Computed values

GaAsO₄ (gallium arsenate) (space group I-4)
functional: r2SCAN meta-GGA
first-order pressure coefficient of the electronic gap: 34.9 meV/GPa
computed band gap volume deformation potential: -0.85 eV
computed direct band gap deformation potential ∂E_g,dir/∂ln V: -2.61 eV
bulk modulus under hydrostatic loading: 24.3 GPa

Ag7 Sc1 (space group Fm-3m)
functional: r2SCAN meta-GGA
mean Sc Bader volume: 11.5 Å^3
mean Ag Bader volume: 18.7 Å^3

Ba3 Se8 Ta2 (space group P2)
functional: r2SCAN+rVV10
first-neighbor distance r(Ta–Se): 2.38 angstrom
first-neighbor distance r(Ba–Se): 3.24 angstrom

ilmenite-type CuVO₃ (space group R-3)
functional: r2SCAN shifted to the HSE06 gap
ordinary refractive index at 589 nm: 3.87
n_c(589 nm): 4.19